Simulation summary

r²SCAN+rVV10 gives WSTe (R3m) a lowest optical phonon at the zone centre (negative if imaginary) of 156.4 cm⁻¹.